Mn$_{2}$VO$_{3}$(PO$_{4}$) (Cm) by r2SCAN+U -> bulk over shear modulus 2.58, longitudinal sound speed 6.10 km/s, transverse sound speed 3.09 km/s, mean sound speed 3.46 km/s, Debye temperature 449 K, minimum lattice thermal conductivity 1.3 W/(m K)